Calculations on the reaction N-H* + Ge(NMe2)4 → N-Ge(NMe2)3* + HNMe2 (first ligand exchange) on β-Si3N4(0001) surface with 6.0 NH2/nm² and 6.0 NH/nm² (slab area 1.50 nm² per cell) with HSE06-D3(BJ)//r2SCAN+rVV10 with a ωB97M-V cluster correction (remark: r2SCAN+rVV10 missed its lab check on barriers) yield an activation barrier (from the adsorbed state) of 2.09 eV, a transition-state energy (relative to the separated reactants) of 1.32 eV, a reverse barrier (from the adsorbed products) of 2.16 eV and an overall barrier (largest rise from any state to a later one, desorption included) of 2.09 eV. Calculations on the reaction O-H* + VO(OiPr)3 → O-V(OH)(OiPr)3* (addition across a double bond) on α-cristobalite SiO2(101) terminated by 4.9 non-geminal single silanol groups per nm² (periodic surface cell, 1.63 nm²) with r2SCAN+rVV10 (remark: not checked against measurements) yield an activation barrier (from the adsorbed state) of 1.04 eV, a transition-state energy (relative to the separated reactants) of -0.27 eV, a reverse barrier of 0.44 eV and an overall barrier (largest rise from any state to a later one) of 1.04 eV. With HSE06-D3(BJ)//r2SCAN+rVV10, we obtain for the reaction Si2Cl6(g) → Si2Cl5* + Cl* (dissociative adsorption; Si2Cl5 goes to the Si rest atom and Cl to the Si adatom) at an adatom and the nearest rest atom (bare Si and bare Si) on clean Si(111)-2×2 with adatoms (1.54 nm² cell) (remark: r2SCAN+rVV10 missed its lab check on barriers) an activation barrier (from the adsorbed state) of 0.09 eV, a transition-state energy (relative to the separated reactants) of -0.64 eV, a reverse barrier of 2.27 eV and an overall barrier (largest rise from any state to a later one) of 0.09 eV. With HSE06-D3(BJ)//r2SCAN+rVV10, we obtain for the reaction PH3(g) → PH2* + H* (dissociative adsorption; PH2 goes to the Si atom and H to the Ge atom) at the two atoms of one dimer (bare Si and bare Ge) on clean Si0.5Ge0.5(001)-(2×1) surface, pseudomorphically strained to Si (−2.0% strain) (periodic surface cell, 2.36 nm²) (remark: r2SCAN+rVV10 missed its lab check on barriers; one random arrangement of the alloy) an activation barrier (from the adsorbed state) of 0.97 eV, a transition-state energy (relative to the separated reactants) of -0.40 eV and a reverse barrier of 1.50 eV.